First-principles data

Q: What does DFT (r2SCAN) give for Bi$_2$MnSr in #139?
A: The magnetic moment is 0.00 μ_B/atom.

Task: estimate the AFQMC on the volume (with the RPA's size correction and r²SCAN+rVV10's curve) result for CsAgMoS4 in I-4.
Answer: AFQMC equilibrium volume 27.28 Å³/atom

Task: estimate the DFT (r2SCAN) result for Sr7P2O4 in I4/mmm.
Answer: magnetic moment 0.00 μ_B/atom

Task: estimate the r²SCAN+rVV10 result for SnZnO in #139.
Answer: volume per atom 16.4 Å³/atom

Task: estimate the DFT (r2SCAN) result for CoNaH$_4$ in #123.
Answer: bulk modulus B$_0$ 57 GPa

Q: What does r²SCAN+U give for Fe$_{16}$Mn$_7$O$_{32}$ in #2?
A: The energy gain of noncollinear order over the lowest collinear state is 0.0 meV per magnetic atom, the energy gain of noncollinear order at fixed geometry is 0.0 meV per magnetic atom, the energy gain of noncoplanar order over the lowest coplanar or collinear state is 0.0 meV per magnetic atom, the energy gain of the lowest magnetic state found (collinear or noncollinear) over the trial's own order is 0.0 meV per magnetic atom, the m$_{net}$ per magnetic atom (spins free to rotate) is 2.30 μB and the magnetisation with non-collinear order allowed is 1.01 T.

Task: estimate the DFT (r2SCAN) result for AgMgSc in #62.
Answer: ρ 4.83 g/cc, atomization energy per atom 3.09 eV per atom and Fermi-level density of states 0.564 per eV per atom

Task: estimate the r²SCAN+U result for Ti$_3$GaO$_6$ in #65.
Answer: magnetic moment 0.00 μ_B/atom

Q: What does DFT (r2SCAN) give for Co$_{13}$Th$_3$B$_2$ in #191?
A: The theoretical E$_g$ is 0.00 eV.

Task: estimate the r²SCAN+rVV10 result for WBi$_2$O$_7$ in #29.
Answer: ΔE$_f$ -1.67 eV per atom

Task: estimate the HSE06 fit to orders result for PaGdO$_4$ in #166 (transition: Néel).
Answer: Curie–Weiss temperature Θ$_{CW}$ from a spin-model fit to HSE06 energies of magnetic orders -4 K

Q: What does r²SCAN+rVV10 give for TlRbBr$_4$ in #88?
A: The magnetic moment is 0.00 μ_B/atom.